Calculated properties

[r2SCAN] amorphous mixed oxide of indium, gallium and zinc in the atomic proportions 2:1:1, O atom (bonded to 3 In; 2.69 Å from the defect) at an O vacancy holding two H (charge 0; as two H on metals; the missing O was bonded to 3 In; nearest metals In at 1.9 Å, In at 2.1 Å, In at 2.3 Å, In at 3.1 Å and Ga at 3.4 Å) (remark: such values missed their lab check; a learned potential made the glass): ¹⁷O quadrupole coupling C_Q (eQV_zz/h) = 3.85 MHz, EFG asymmetry parameter η = 0.38
[RPBE] interstitial O at the Σ3 (112)[1-10] symmetric tilt grain boundary in rock-salt TiN, solute coverage of one atom per 0.88 nm² (remark: not checked against measurements): E_seg,min (bulk interstitial reference in TiN, negative = bound) = -5.16 eV